SrO3 (#41), (1 0 0) slab, 17.6-Å-thick slab / HSE12 / computed smallest direct gap 5.056 eV
InSrN (#129), (1 0 0) slab, 5.8-Å-thick slab / vdW-DF2 / ionization potential 3.28 eV
Heusler InNi2U, (1 1 0) slab, 4.5-Å-thick slab / LDA+SOC (remark: doubtful: the run may have ended in a false, metastable or unconverged electronic or spin state) / electronic DOS in a window of about ±0.2 eV centered on the Fermi energy 2.688 states/eV per atom / highest spin magnetic moment among all atomic sites 0.002 Bohr magnetons
Ga2InP3 (#12) / GFN1-xTB (tight binding) / V/N 24.0 Å3/atom
Fe5Co3 (I4/mmm), (100) surface, 5.9 Å film / HSE06 hybrid DFT / electronic DOS in a window of about ±0.2 eV centered on the Fermi energy 0.265 states/eV per atom / spin polarization near EF -25.92 % / highest spin magnetic moment among all atomic sites 3.292 Bohr magnetons
CrPd5Te (P4/mmm), S substituting for Te, 1 in 4 / r2SCAN meta-GGA (remark: not the ground state) / cell length a 3.982 Å / lattice parameter c 7.274 Å / average of the 8 shortest interatomic distances from the doping site 2.552 Å / relative change in volume per atom -2.152 %
TaTe2 (R3m), sheet, 3 layers / HSE06+D3(BJ) / work function φ 5.10 eV
Ga4CuNi3Ca2 (#115), neutral missing Ni atom (VNi) (5-fold site), 30-atom host supercell / HISS / electronic DOS in a window of about ±0.4 eV centered on the Fermi energy 0.391 states/eV per atom
Bi2PtNi (#164), (11-20) slab, 8.5-Å-thick slab / r²SCAN+rVV10 / surface energy 0.98 J m⁻²
Mo15Sr (#65), pair arrangement: intermediate / HSE06 hybrid DFT / electronic DOS in a window of about ±0.4 eV centered on the Fermi energy 0.529 states/eV per atom
FeMn2V3 (#123), Cr replacing Mn (Cr_{Mn}), 1 of 8 replaced / optPBE-vdW (remark: doubtful: it includes the strain energy of another functional's geometry) / substitution energy E_sub -0.24 eV
Pb2GeBr6 (#162), Sn replacing Pb (SnPb), 1 of 6 replaced / r²SCAN+rVV10 / cell length a 7.353 Å / lattice parameter c 6.370 Å / average of the 6 shortest interatomic distances from the doping site 2.992 Å / relative change in volume per atom -0.427 %
K3F2Br (Immm), S substituting for Br, 1 in 5 / r²SCAN0 / computed gap between the highest occupied and lowest unoccupied levels 3.107 eV / net spin magnetisation per cell 1 Bohr magnetons / highest spin magnetic moment among all atomic sites 0.873 Bohr magnetons
Al8Cu4Zr (#12), Ga replacing Al (GaAl) (12-fold site), 1 of 16 replaced / GGA-PBEsol / substitution energy E_sub 0.16 eV
Ti4CrAlN2 (P-6m2), (11-20) surface, 4.4 Å film / GGA-PBEsol / electronic DOS in a window of about ±0.2 eV centered on the Fermi energy 0.826 states/eV per atom / highest spin magnetic moment among all atomic sites 0.000 Bohr magnetons
Zr2VC (P63/mmc) / MACE-MPA-0 (machine-learned potential) / V/N 16.9 Å3/atom
InZr4GeN2 (#187), neutral missing N atom (VN), 32-site supercell, all Δμ = 0 relative to the elemental phases / r2SCAN meta-GGA / ΔEf 4.37 eV
Co7Hf4Ge6 (#229), Sb replacing Co (SbCo) (6-fold site), 1 of 14 replaced / DFT-LDA (remark: doubtful: it includes the strain energy of another functional's geometry) / substitution energy E_sub 5.36 eV
Re3Fe3AlGa (Fmmm) / PET-OMat-S (machine-learned potential) / K0 194 GPa
Ru4TiGe3 (#139), (1 0 0) slab, 4.2-Å-thick slab / r²SCAN+SOC (remark: doubtful: it includes the strain energy of another functional's geometry) / surface energy 1.74 J m⁻²
IrRb4O4 (#87), (1 0 0) slab, 8.2-Å-thick slab / HISS (remark: not the ground state; doubtful: it includes the strain energy of another functional's geometry) / surface energy 0.47 J m⁻²
CdI2-type CaI2 (P-3m1), sheet, 4 layers / r²SCAN+D3(BJ)-ATM / ionization potential 6.91 eV
Pt4Ti, thin film exposing the (001) face, roughly 14 angstroms thick, using the ordered phase's crystallographic axes, outermost platinum atoms replaced by iridium / OFR2 / electronic DOS in a window of about ±0.2 eV centered on the Fermi energy 0.840 states/eV per atom
CoFeMn2 (#160), (11-20) slab, 3.6-Å-thick slab / r2SCAN meta-GGA / electronic DOS in a window of about ±0.2 eV centered on the Fermi energy 0.676 states/eV per atom / spin polarization near EF -50.73 % / highest spin magnetic moment among all atomic sites 4.076 Bohr magnetons